Calculated properties

Within PET-OMAD-S+D3(BJ) (machine-learned potential), Mg3Al2N4 [C2/c, no. 15] is found to have a heat of formation of -1.14 eV/atom.
cesium hexaiodostannate(IV) double perovskite was studied in GGA-PBE, where its heat of formation equals -1.07 eV/atom.
Within PET-OMat-S (machine-learned potential), strontium dibromide [Pnma, no. 62] is found to have a heat of formation of -2.29 eV/atom. As measured, SrBr2 (P4/n) has a formation enthalpy of -715.9 kJ/mol (298 K).
FeCoNi [P2/m, no. 10] was studied in MACE-MPA-0 (machine-learned potential), where its heat of formation equals 0.02 eV/atom.
Within rev-vdW-DF2, Hf2ZrSSe5 [Cm, no. 8] is found to have a heat of formation of -1.41 eV/atom.
Within DFT-LDA, ZnSiSb2 [P3m1] is found to have a heat of formation of 0.22 eV/atom.
TiHfNbC3 [P3m1, no. 156] was studied in PET-MAD-S 1.6 (machine-learned potential), where its heat of formation equals -0.97 eV/atom.
Be2Al3GaO8 [Pm, no. 6] was studied in GGA-PBE, where its heat of formation equals -2.67 eV/atom.
TaNb5CN2 [Cm] was studied in PET-OMat-S (machine-learned potential), where its heat of formation equals -0.76 eV/atom.
Ru3Rh [Pm-3m, no. 221] was studied in r2SCAN meta-GGA, where its heat of formation equals 0.08 eV/atom.
YSc5N6 [C2/m, no. 12] was studied in GGA-PBEsol (remark: doubtful: it includes the strain energy of another functional's geometry), where its heat of formation equals -2.02 eV/atom.
LiNiCdIn [F-43m, no. 216] was studied in PET-OMat-S (machine-learned potential), where its heat of formation equals -0.22 eV/atom.
Within PET-OMAD-S (machine-learned potential), Pt2AuAg [C2/m] is found to have a heat of formation of 0.00 eV/atom.
Within GGA-PBEsol, ilmenite-type zinc tin trioxide is found to have a heat of formation of -1.60 eV/atom.
stannic oxide [P3_121, no. 152] was studied in r2SCAN meta-GGA (remark: doubtful: it includes the strain energy of another functional's geometry), where its heat of formation equals -1.51 eV/atom. Measurements on SnO2 (rutile, P42/mnm) find a formation enthalpy of -138.8 kcal/mol.
Cs2PbCdBr6 [P4/mmm, no. 123] was studied in PET-OMat-S (machine-learned potential), where its heat of formation equals -1.41 eV/atom.
Within DFT-LDA, MnTiI6 [R3, no. 146] (remark: doubtful: it includes the strain energy of another functional's geometry) is found to have a heat of formation of -0.91 eV/atom.
YSc2AlN4 [P2/m, no. 10] was studied in GGA-PBEsol (remark: doubtful: it includes the strain energy of another functional's geometry), where its heat of formation equals -1.69 eV/atom.
ordered Ga0.6Al0.4P [Cm, no. 8] was studied in PBE+D4 (remark: doubtful: it includes the strain energy of another functional's geometry), where its heat of formation equals -0.50 eV/atom.
LaScTe [P4/nmm, no. 129] was studied in r2SCAN meta-GGA, where its heat of formation equals -1.10 eV/atom.
Within DFT-LDA, IrPt4 [I4/m, no. 87] (remark: doubtful: it includes the strain energy of another functional's geometry) is found to have a heat of formation of 0.10 eV/atom.
Within GGA-PBEsol, Nb4SiGe2Sn3 [Imm2, no. 44] is found to have a heat of formation of 0.02 eV/atom.
ScInGa4Al6N12 [P1] was studied in SCAN (remark: doubtful: it includes the strain energy of another functional's geometry), where its heat of formation equals -1.13 eV/atom.
ordered Sn0.25Ge0.125Si0.625 [Pm, no. 6] was studied in GGA-PBE, where its heat of formation equals 0.10 eV/atom.